hydroxylated monoclinic ZrO$_{2}$(001) surface (7.5 bridging OH/nm²), O atom (in ClMoO2; bonded to Mo, and to Zr of the surface) of the adsorbed product of the step O-H* + MoO2Cl2 → O-MoO2Cl* + HCl, adsorbed at an areal density of 0.93/nm²
functional: r2SCAN ΔSCF on r2SCAN+rVV10 geometries
remark: not checked against measurements; the product may have lower forms
core-level O 1s binding-energy shift (relative to O bonded to Mo in gaseous MoO2Cl2): -2.53 eV
initial-state part of the O 1s shift (relative to O bonded to Mo in gaseous MoO2Cl2): -1.01 eV
final-state (screening) part of the O 1s shift (relative to O bonded to Mo in gaseous MoO2Cl2): -1.52 eV

AlN(10$\bar{1}$0) (clean surface), surface Al atom (bonded to 3 N, and to Ru of the adsorbate; 0.2 Å below the adsorbate-free surface's top heavy atom; one of 2 alike) beside intact adsorbed RuCp2, adsorbed at an areal density of 1.08/nm²
functional: r2SCAN ΔSCF on r2SCAN+rVV10 geometries
remark: its lab check passed, but had no case like this; partly dissociated, with a bond stretched by over 18%
core-level Al 2p3/2 binding-energy shift (relative to the substrate's own line): 0.74 eV
initial-state part of the Al 2p3/2 shift (relative to the substrate's own line): 0.81 eV
final-state (screening) part of the Al 2p3/2 shift (relative to the substrate's own line): -0.07 eV

Se vacancy near the interface of h-BN on monolayer WSe2, distance 1.6 Å from interface 2 into the WSe$_{2}$ monolayer, site bonded to 3 W atoms
functional: HSE06+D3(BJ)
remark: one site in one model; includes a wider rearrangement of the stack; not converged with the cell's size; this method missed its lab check
effective correlation energy U (charge -1): 0.73 eV

dried amorphous SiO2, with strained, exposed Si and 1.4 free OH per nm², Cl atom (in Cl3Si; bonded to Si; accepting an H bond from O; one of 3 alike) of reacted SiCl4 (split into Cl3Si (on O) and Cl (on Si)), coverage 0.69 per nm²
functional: r2SCAN+rVV10
remark: one small patch, and a learned potential made the glass; the surface is metastable, as it has a lower form; other products may be lower
bond length Cl-Si: 2.03 Å
hydrogen-bond length from H to its acceptor (accepted from O): 2.53 Å
height above the adsorbate-free surface's top heavy atom: 1.2 Å